Computed values

- Zr3HfO8 (P-4m2), strained +1.8% in shear between [110] and [001]: PBEsol (remark: doubtful) direction-averaged hole mass m_h (harmonic mean) 1.642 m0
- SnTiS4 (P3m1): PBE+rVV10L (remark: doubtful) direction-averaged hole mass m_h (harmonic mean) 0.741 m0
- Al2Mg3N4 (C2/c), +3% (100) biaxial strain, out-of-plane dimension fixed: LDA (remark: doubtful) direction-averaged hole mass m_h (harmonic mean) 0.679 m0
- In2SeS (P-3m1): PBE+D3 direction-averaged hole mass m_h (harmonic mean) 0.155 m0, VRH shear modulus G 15.29 GPa, E_Hill 39.33 GPa, single-crystal elastic constant C11 66.75 GPa, single-crystal elastic constant C12 22.72 GPa
- Li2TaNbO6 (C2), +1% uniaxial strain along [010]: PBE direction-averaged hole mass m_h (harmonic mean) 1.566 m0, E(ε) − E(0) 0.462 meV/atom, stress along the uniaxial loading direction (positive for tension) 1.565 GPa
- Al2InSc2N5 (C2/m), biaxially strained by -1% in the (010) plane: PBEsol direction-averaged hole mass m_h (harmonic mean) 0.579 m0, E(ε) − E(0) 3.394 meV/atom, average of the two in-plane principal stresses (tension taken as positive) -5.020 GPa
- ZnHgS2 (P3m1): PBE+D3(BJ) direction-averaged hole mass m_h (harmonic mean) 0.200 m0
- W2Se3Te (P3m1), biaxially strained by +1% in the (0001) plane: r²SCAN direction-averaged hole mass m_h (harmonic mean) 0.897 m0
- NbPb2ScO6 (Amm2), biaxially strained by -0.5% in the (001) plane: BLYP direction-averaged hole mass m_h (harmonic mean) 0.627 m0
- Ba4Y2ScSbSe10 (Cm): LDA direction-averaged hole mass m_h (harmonic mean) 1.979 m0
- InCsCl4 (R-3m): PBEsol direction-averaged hole mass m_h (harmonic mean) 4.586 m0
- Nowotny–Juza ZnLiP, +2.25% [110] uniaxial strain, lateral dimensions fixed: SCAN direction-averaged hole mass m_h (harmonic mean) 0.243 m0, E(ε) − E(0) 3.426 meV/atom, stress along the uniaxial loading direction (positive for tension) 3.117 GPa